DFT results

* rhombohedral LaAlO3 (space group R-3c, #167), diffusion of O-site S via O vacancies, path: the lowest for long-range travel, charge +2: HSE06 (remark: rough, as the host's stress is far from linear; a rival form or path lies close; an unconfirmed saddle; not checked against measurements) ΔVm (> 0 if the migration barrier rises under compression) 2.3 Å³, rate of change of the diffusion barrier with equibiaxial tensile strain in the (001) plane -90 meV/%, minimum strain derivative of the migration barrier over orientations, uniaxial stress along [100] (tensile strain positive) -98 meV/%, largest (most positive) strain coefficient of the migration energy among orientations, under uniaxial tension along [100] 39 meV/%
* [Cr(SO4)(OH)(H2O)4]⁰(aq), octahedral, quartet, ligand bound by 1 sulfuryl O; ligand, in any protonation state: sulfate: ωB97M-V/SMD//B3LYP-D4 with no outer waters WBI(Cr–O), ligand sulfuryl group 0.45, WBI of the Cr–O(hydroxide) bond 0.67, Cr–Ow Wiberg bond index (min) 0.27, highest Wiberg bond index (WBI) between Cr and a coordinated water molecule 0.34
* RuCl2(CO)3 adsorbed on Al-terminated RuAl(100) precovered with 3.7 Cl per nm², 1.07 nm² surface supercell: rev-vdW-DF2 (remark: this method missed its lab check on clean surfaces; an adsorbed state may be short-lived; it may split as it lands; the search may have missed a lower arrangement of the layer) E_ads − E_ads(clean surface), positive if weaker 0.35 eV
* V_O near the a-Al2O3/β-Ga2O3(-201) interface, β-Ga2O3 side of interface 1, 1.1 Å deep, site bound to 3 Ga atoms: r2SCAN (remark: one site in one model; not converged with the cell's size; the same calculation in HSE06 missed its lab check) effective U for charge state +1 -0.59 eV
* orthorhombic (Pca2_1) Hf0.5Zr0.5O2(001) ferroelectric capacitor with Ti-terminated TiN(111) electrodes at zero bias, 8 cation planes thick, ordered alloy, rock-salt TiN strained to fit the film, abrupt single-domain model, polarization counted from cubic fluorite, with 1/2 H added for each outermost cation at its top interface, at the top electrode: PBEsol on r2SCAN+rVV10 geometries (remark: the same calculation in r2SCAN+rVV10 missed its lab check; includes any change in the interface's bonding) switching-induced shift of the electron injection barrier (P away from minus toward the electrode) -0.41 eV
* HfZrO4 (space group Pc, #7), C-Ta pair (C_O–Ta_Hf), polar orthorhombic polymorph, (001) planes occupied alternately by hafnium and zirconium, defect of net charge -1 at the oxygen position 2.12 to 2.24 Å from 2 Hf and 2.15 to 2.26 Å from 2 Zr: r2SCAN (remark: such values missed their lab check) initial-state O 1s core-level binding energy shift relative to the pristine crystal for an atom 3.3 Å from the defect center -0.19 eV, initial-state O 1s core-level binding-energy shift relative to the perfect crystal, averaged over 2 atoms 3.4 Å from the defect center -0.21 eV, initial-state O 1s core-level binding energy shift relative to the pristine crystal for an atom 3.5 Å from the defect center -0.21 eV, initial-state O 1s core-level binding energy shift relative to the pristine crystal for an atom 3.9 Å from the defect center -0.22 eV, initial-state O 1s core-level binding energy shift relative to the pristine crystal for an atom 4.7 Å from the defect center -0.25 eV, initial-state O 1s core-level binding energy shift relative to the pristine crystal for an atom 4.9 Å from the defect center -0.26 eV
* α-quartz SiO2 (space group P3221, #154), Al-Sn pair (Al_Si–Sn_Si), charge +1, spin 1, about C1 symmetry, nucleus: O with 1 Si at 1.68 Å and 1 Al at 1.79 Å, 2.76 Å from the atom with the most spin: HSE06 (remark: HSE06, which gave the structure, may spread the hole too far) ¹⁷O principal hyperfine coupling constant (smallest in magnitude) 33.8 MHz, principal component of A(¹⁷O) with the second-largest magnitude 34.5 MHz, principal component of A(¹⁷O) with the largest absolute value -133 MHz, A_iso^core(¹⁷O) 46.8 MHz
* polar orthorhombic (Pca21) Hf0.5Zr0.5O2 with Ta on 12.5% of the cation sites and N on 6.25% of the anion sites, stress-free, one quasi-random Hf14Zr14Ta4O60N4 cell: PBEsol (remark: not checked against measurements) a-axis lattice constant 5.229 Å, unit-cell edge b 5.013 Å, lattice parameter c 5.048 Å
* hydroxylated m-ZrO2(-111) surface at a bridging OH coverage of 4.5 nm⁻², band of the symmetric Mo-O stretch of O bonded to Mo and Zr (one mode per cell) at the reacting site after the step O-H* + MoO2Cl2 → O-MoO2Cl* + HCl, 1.3 nm² supercell: rev-vdW-DF2 (remark: not checked against measurements; the product may have lower forms) per-cell infrared absorption intensity for light polarized normal to the surface 48 km/mol
* Co/Si-terminated CoSi(100) with one Si atom 0.6 Å below the surface replaced by Zr: rev-vdW-DF2 (remark: this method missed its lab check on pure metals) ΔE_seg (this site minus the equivalent site at 4.4 Å depth) -1.07 eV
* β-Si3N4(0001) slab with 6.0 NH2 and 6.0 NH surface sites per nm², reaction N-Zr(C5H5)(NH2)(NMe2)* + NH3 → N-Zr(C5H5)(NH2)2* + HNMe2 (co-reactant's ligand exchange; following N-H* + ZrCp(NMe2)3 → N-Zr(C5H5)(NMe2)2* + HNMe2 and then N-Zr(C5H5)(NMe2)2* + NH3 → N-Zr(C5H5)(NH2)(NMe2)* + HNMe2; the grafted Zr is bonded to one NH of the surface), 1.50 nm² surface cell: RPBE//r2SCAN+rVV10 (remark: r2SCAN+rVV10 missed its lab check on barriers) activation energy from the adsorbed state 1.33 eV, ΔETS (vs. separated reactants) 1.34 eV, reverse activation barrier Ea,r with respect to the adsorbed products 0.29 eV
* In-Ga-O in the amorphous phase (In:Ga at. ratio 1:2), Ga atom (bonded to 4 O; 3.13 Å from the defect) at an O vacancy (charge +2; the missing O was bonded to 3 Ga; nearest metals Ga at 1.9 Å, Ga at 2.2 Å, Ga at 2.6 Å, In at 2.8 Å and Ga at 3.1 Å): LAK on r2SCAN geometries (remark: such values missed their lab check; a learned potential made the glass; includes a lasting rearrangement of the glass) ⁷¹Ga quadrupole coupling constant (C_Q) 25.2 MHz
* hydroxylated (001) surface of monoclinic HfO2 with 7.6 bridging OH groups per nm², C atom (bonded to H, 2 C and Hf) of intact adsorbed HfCp(NMe2)3, adsorbate coverage of 0.95 per nm²: r2SCAN+rVV10 (remark: partly dissociated, with a bond stretched by over 18%; at best metastable, as a reacted form is lower) r(C-H) 1.08 Å, shortest C–C bond length 1.41 Å, longest C–C bond 1.44 Å, r(C-Hf) 2.55 Å, height above the topmost non-hydrogen atom of the adsorbate-free surface 1.7 Å
* rutile GeO2 (P42/mnm) with Cl on 3.12% of the O sites (2.2×10²¹ cm⁻³), periodic array of neutral dopants, at the undoped r2SCAN lattice, no spin-orbit coupling: HSE06 on r2SCAN geometries (remark: not checked against measurements) ratio of doped to pristine band group velocity at the Fermi level, with supercell folding corrected for 0.96, unfolded spectral weight at the Fermi wave vector kF 93 %, proportion of the band's wavefunction weight on Cl sites at E = EF 2.9 %, host band weight on the substitution site before doping (at the Fermi surface) 1.4 %
* prereaction complex for gas-phase formation of AlH(CH3S)(CH3) and CH4 from AlH(CH3)2 and CH3SH by protonolysis, spin multiplicity 1: r2SCAN-D4//ωB97X-D3(BJ) (remark: not checked against measurements) enthalpy change from the free reactants at 298 K -65.3 kJ mol⁻¹
* gas-phase ligand exchange Ti(CH3)2Cp2 + SiH2Cl2 → Ti(CH3)Cp2Cl + SiH2ClCH3: ωB97M-V//ωB97X-D3(BJ) (remark: not checked against measurements; part of the path wasn't followed, so the barrier may be higher) Δ‡H at 298 K (singlet PES, referenced to separated reactants) 51.2 kJ mol⁻¹
* the aqueous oxidation of the Si-C bond of Si(OH)F2-CH2SiH3 (a cluster model of SiC or SiCO) by peracetic acid, 3 further explicit waters, etchant at 1 mol/L, multistep oxidation: r2SCAN-D4/SMD//B3LYP-D4 (remark: this method missed its lab check) relative Gibbs energy of the pre-reactive complex (25 °C, separated reactants as zero) 14.9 kJ mol⁻¹, Gibbs energy change from the separated reactants to the first intermediate (adduct) at 25 °C 42.1 kJ mol⁻¹, ΔG‡ of TS2 (Si–O bond making with H transfer, 25 °C) measured from the separated reactants 67.3 kJ mol⁻¹, free energy of intermediate 2 (an adduct) with respect to the isolated reactants at 25 °C 37.1 kJ mol⁻¹, Gibbs energy of the third transition state relative to the separated reactants (C-O forms, Si-C breaks and O-O breaks, 25 °C) 73.9 kJ/mol, ΔG(separated reactants → product complex) at 25 °C -291.0 kJ mol⁻¹
* amorphous mixed oxide of indium, gallium and zinc in the atomic proportions 1:1:2, O atom (neighbours Zn at 1.93 Å (which has 4 O), Zn at 1.96 Å (4 O), In at 2.03 Å (5 O); 3.91 Å from the defect) at an O vacancy holding one H (charge +1; as H on metal; the missing O was bonded to 1 In and 2 Zn; nearest metals Zn at 1.9 Å, Zn at 1.9 Å, In at 2.8 Å, Ga at 3.2 Å and Ga at 3.4 Å): LAK ΔSCF on r2SCAN geometries (remark: not checked against measurements; a learned potential made the glass; without the cell's charged background, about 0.2 eV higher per unit of positive charge) oxygen 1s core-level binding energy minus its mean value in the film without defects -0.20 eV
* bare h-La2O3(0001), Si atom (in SiH3; bonded to 3 H, and to O of the surface) of reacted Si2H6 (split into SiH3 (on O) and SiH3 (on La)), adsorbate coverage of 0.83 per nm²: r2SCAN+rVV10 (remark: other products may be lower) d_min(Si–H) 1.49 Å, longest Si–H bond length 1.50 Å, r(Si_ads–O_surf) 1.64 Å, height above the topmost non-hydrogen atom of the adsorbate-free surface 2.1 Å
* bare Ag(111), ordered monolayer of the thiol C7H8S (R-SH → RS* + ½ H2, R = benzyl), 3.47 molecules per nm², 1 per cell: rev-vdW-DF2 (remark: not checked against measurements) WF of the uncoated surface 4.81 eV
* SiHCl3(a) → SiCl3(a) + H(a) on the Cu(111) facet: rev-vdW-DF2 (remark: not checked against measurements) surface reaction energy ΔE, each adsorbate in its own cell -0.54 eV
* Pd interstitial in a-HfO2, charge -1, Fermi level at the gap centre, ⟨lowest-energy site⟩ averaged over the simulation cells: r2SCAN (remark: not checked against measurements; a learned potential made the glass; an electronic state is unsure; the glass settled further in some cells) insertion energy relative to bulk Pd 3.11 eV, solution energy relative to an isolated Pd atom -0.98 eV
* adsorbed Si2Cl6 on iPr-amd-precovered (1.3 nm⁻²) Ni/Si-terminated NiSi(111), 1.54 nm² cell, iPr-amd: N,N'-diisopropylacetamidinate: r2SCAN+rVV10//rev-vdW-DF2 (remark: the same calculation in rev-vdW-DF2 missed its lab check on clean surfaces) adsorbate binding energy (negative = attractive) -0.64 eV
* zinc-blende GaSb, Si-vacancy pair (Si_Sb–V_Sb), charge 0, C1 symmetry, local vibrational mode: the 2nd highest of 3: RPBE at r2SCAN's lattice ω_harm (64-site cell, 1 k-point) 367 cm⁻¹
* an N dangling bond (backed by two Si) near the interface of Si3N4 on the polar faces of Al0.25Ga0.75N, 3.3 Å into the amorphous Si3N4 from interface 2, the N face, (000-1), of Al0.25Ga0.75N against Si3N4, total charge 0, reaction: N• + H2 → N-H + H: RPBE (remark: one path at one site in one model; not checked against measurements) reaction energy ΔEr with non-interacting reactants and non-interacting products 0.61 eV
* single layer of Ga2Te3 adopting an α-In2Se3-type lattice, in a form with both metals fourfold, on the polar form's lattice: LDA (remark: not checked against measurements; rough, as the gap is nearly or fully closed; the gap closes away from the polar form, so it's sensitive to the k-mesh; the polar form is unstable) energy relative to the polar form -37.76 meV per 5-atom cell
* hydroxyl-terminated α-Al2O3(0001) (15.3 μ-OH/nm²), band of the O-H stretch of hydrogen-bonded OH bonded to two Al (the lower in wavenumber of 2 such; one mode per cell) at the reacting site after the step O-H* + (O)2MoF4* → (O)3MoF3* + HF (earlier: MoF6 binds at O-H and loses F as HF, then the grafted group loses F as HF to another O-H), 1.4 nm² supercell: rev-vdW-DF2 (remark: such values missed their lab check in r2SCAN+rVV10; the product may have lower forms) ν̃_harm 3415 cm⁻¹
* the reaction CuI* → Cu* + I* on Al-terminated θ-CuAl2(001) precovered with 15.7 Al per nm², 1.46 nm² cell: rev-vdW-DF2 (remark: this method missed its lab check on clean surfaces' barriers; the surface itself rearranges; an adsorbed state may be short-lived) Ea,rev (from separately adsorbed products) 0.18 eV
* Ga-Zn-O in the amorphous phase (Ga:Zn at. ratio 1:5), O atom (bonded to 1 Ga and 3 Zn; 2.55 Å from the defect) at an O vacancy with one H 2.6 Å away (charge -1; as H on metal; the missing O was bonded to 1 Ga and 2 Zn; the metals nearest to the vacant site are Zn at 1.4 Å, Zn at 1.5 Å, Zn at 1.8 Å, Ga at 2.5 Å and Zn at 2.9 Å): LAK on r2SCAN geometries (remark: such values missed their lab check; a learned potential made the glass; it may ionize in a larger cell; metals trap two of the electrons, and in HSE06 such forms are almost never as stable as charge +1) ¹⁷O quadrupole coupling constant (C_Q) -2.98 MHz
* SiHCl3 adsorbed on a bare AlN(10-10) slab, coverage 1.08 per nm², reacted: split into SiHCl2 (on Al and N) and Cl (on Al), 1 Si-Cl bond opened: RPBE-D3//r2SCAN+rVV10 (remark: not checked against measurements; other products may be lower) reactive adsorption energy E_ads vs. gas-phase adsorbate (more negative = stronger binding) -3.48 eV
* reaction Ir(MeCp)(chd)* → Ir(cyclo[C(CH2)CHCHCHCH])(chd)* + H* on Ir(211) precovered with 7.7 NH per nm², 1.82 nm² cell, chd: 1,3-cyclohexadiene: rev-vdW-DF2 (remark: this method missed its lab check on clean surfaces' barriers) energy of the activated complex relative to the reactant in the gas phase -0.82 eV
* polar orthorhombic ZrO2 (space group 29) with a cation-site Sn fraction of 6.25%, (111) film, +2% biaxial strain, Zr30Sn2O64 SQS cell, single domain, axis 1 = long axis, axis 3 ∥ P (fluorite reference): r2SCAN (remark: not checked against measurements) piezoelectric stress coefficient e33 -2.01 C m⁻², piezoelectric stress coefficient e31 -3.65 C m⁻², piezoelectric stress coefficient e32 -2.45 C m⁻², piezoelectric stress coefficient e15 -0.55 C m⁻², piezoelectric stress coefficient e24 0.65 C m⁻²